Computed values

With r2SCAN, we obtain for K2Al2O3F2 [C2/m] (remark: without LO-TO splitting) an ω_max(Γ) of 984 cm^-1.

With r2SCAN, we obtain for F6HfPd [No. 225] (remark: has imaginary modes; without LO-TO splitting) an ω_max(Γ) of 665 cm^-1.

Calculations on RuZn3 [No. 139] with r2SCAN (remark: without LO-TO splitting) yield an ω_max(Γ) of 235 cm^-1.

With r²SCAN+rVV10, we obtain for ordered MgSe0.75S0.25 [No. 160] (remark: without LO-TO splitting) an ω_max(Γ) of 375 cm^-1.

Calculations on N2NaNb [No. 166] with r2SCAN (remark: has imaginary modes; without LO-TO splitting) yield an ω_max(Γ) of 661 cm^-1.

Calculations on K7Fe5S10 [C2/c] with r²SCAN+rVV10 (remark: without LO-TO splitting) yield an ω_max(Γ) of 391 cm^-1.

With r²SCAN+rVV10, we obtain for RbSe2Tb [No. 166] (remark: without LO-TO splitting) an ω_max(Γ) of 176 cm^-1.

With r²SCAN+U, we obtain for MnTi2F9 [C2/m] (remark: has imaginary modes; without LO-TO splitting) an ω_max(Γ) of 686 cm^-1.

Calculations on SrAl2(PO4)2F2 [P212121] with r2SCAN (remark: without LO-TO splitting) yield an ω_max(Γ) of 1164 cm^-1.

With r²SCAN+rVV10, we obtain for Cd2MgSSe2 [No. 36] (remark: without LO-TO splitting) an ω_max(Γ) of 352 cm^-1.

With r²SCAN+U, we obtain for InCrVF6 [P312] (remark: without LO-TO splitting) an ω_max(Γ) of 494 cm^-1.

Calculations on Ni9O10 [No. 2] with r²SCAN+U (remark: without LO-TO splitting) yield an ω_max(Γ) of 561 cm^-1.

Calculations on Cl6Cs2LiSc [No. 166] with r²SCAN+rVV10 (remark: without LO-TO splitting) yield an ω_max(Γ) of 364 cm^-1.

Calculations on HfLa2O6Sr [No. 146] with r2SCAN (remark: without LO-TO splitting) yield an ω_max(Γ) of 637 cm^-1.

With r²SCAN+rVV10, we obtain for CaSe3Zr [No. 194] (remark: has imaginary modes; without LO-TO splitting) an ω_max(Γ) of 312 cm^-1.

With r²SCAN+rVV10, we obtain for P2Se6Te [No. 146] (remark: without LO-TO splitting) an ω_max(Γ) of 468 cm^-1.